a free-standing (110) film of 10 cation layers cut from zinc blende (F-43m) ZnO, indexed on a 4.5 × 4.5 × 4.5 Å cell, 2×2 cell, with 6 H2O taken up on each face per 58 Å² cell by r2SCAN on r2SCAN+rVV10 geometries (remark: not checked against measurements) -> E − E(bulk P63mc wurtzite + free H2O) at 0 K -105.8 meV per cation, parent-phase energy above bulk wurtzite (P63mc) 17.6 meV per cation
free-standing (100) film of body-centred-tetragonal AlN, space group P42/mnm, 6 cation layers thick, 2×1 slab with H2O adsorbed on both sides, 2 per 33 Å² on each, indexed to a 5.3 × 5.3 × 3.1 Å cell by LDA on r2SCAN+rVV10 geometries (remark: not checked against measurements) -> E − E(bulk P63mc wurtzite + free H2O) at 0 K -94.3 meV per cation, parent-phase energy above bulk wurtzite (P63mc) 81.2 meV per cation